When a Si vacancy near the SiO₂/4H-SiC(11-20) interface (6.8 Å into the 4H-SiC from interface 1, at a site bonded to 4 C) is calculated with HSE06 (remark: one site in one model; this method missed its lab check), the isotropic C-13 hyperfine coupling of the atom with the most spin (charge state -3) is 132.7 MHz.